Simulation summary

When the (001) surface of Zr4CuSe4S4 in F-43m (5.2 Å film) is calculated with LDA, the density of states within about 0.2 eV of the Fermi level is 0.498 states/eV per atom. We ran r²SCAN on Mg₂CuAl(0001) in #194 (film thickness 12.6 Å) and found that its density of states within about 0.2 eV of the Fermi level is 0.320 states/eV per atom. When Au₈Ge in #139 is calculated with r²SCAN (remark: doubtful), the density of states within about 0.2 eV of the Fermi level is 0.293 states/eV per atom. When a (110)-oriented film of Pd₂AgSb (roughly 9 angstroms thick, using the ordered phase's crystallographic axes, outermost silver atoms replaced by copper) is calculated with BLYP (remark: doubtful), the density of states within about 0.2 eV of the Fermi level is 0.502 states/eV per atom. We ran LDA on Ti₂SnN in #194 and found that its density of states within about 0.2 eV of the Fermi level is 0.732 states/eV per atom. We ran r²SCAN on Ta₃V(110) in #225 (film thickness 4.5 Å) and found that its density of states within about 0.2 eV of the Fermi level is 1.460 states/eV per atom. We ran optB86b-vdW on TiPdZnAl(110) in #216 (film thickness 10.9 Å) and found that its density of states within about 0.2 eV of the Fermi level is 0.412 states/eV per atom. When Sn₂HgBi₂ in #2 is calculated with PBEsol, the density of states within about 0.2 eV of the Fermi level is 0.479 states/eV per atom, the shear modulus (Hill average) is 15.83 GPa, the Young's modulus (Hill average) is 43.06 GPa, the Poisson's ratio (Hill average) is 0.360, the longitudinal speed of sound in a polycrystal is 2.681 km/s and the transverse speed of sound in a polycrystal is 1.254 km/s.